{"formula": "SnFr2H6", "sg": "P-3m1, no. 164", "xc": "r2SCAN", "E_f [eV atom⁻¹]": -0.07}
{"formula": "VNa2CsSe4", "sg": "I-42m, no. 121", "xc": "LDA", "E_f [eV atom⁻¹]": -0.92}
{"formula": "IrBa2C6", "sg": "Fm-3m, no. 225", "xc": "PBEsol", "E_f [eV atom⁻¹]": 1.46}
{"formula": "TaO3", "sg": "Pm-3m", "xc": "RPA@r2SCAN", "E_f [eV atom⁻¹]": -2.25}
{"formula": "Ga3Zr2", "sg": "Cmcm, no. 63", "xc": "r2SCAN", "E_f [eV atom⁻¹]": -0.64}
{"formula": "C12H4Cl4Se2S4", "sg": "P-1, no. 2", "xc": "rVV10", "E_f [eV atom⁻¹]": 0.07}
{"formula": "AlRb3F6", "sg": "I4/m, no. 87", "xc": "PBEsol", "E_f [eV atom⁻¹]": -3.16}
{"formula": "AsInO3", "sg": "Pnma, no. 62", "xc": "r2SCAN", "E_f [eV atom⁻¹]": -1.55}
{"formula": "CrNaTe2", "sg": "P-3m1, no. 164", "xc": "PBEsol", "E_f [eV atom⁻¹]": -0.46}
{"formula": "MgPbSeTe", "sg": "P2/m, no. 10", "xc": "SOGGA", "E_f [eV atom⁻¹]": -0.65}
{"formula": "Hg2PdCs2Cl8", "sg": "C2/m, no. 12", "xc": "HSE06", "E_f [eV atom⁻¹]": -1.19}
{"formula": "VHfSeTe3", "sg": "Pm, no. 6", "xc": "r2SCAN+rVV10", "E_f [eV atom⁻¹]": -0.82}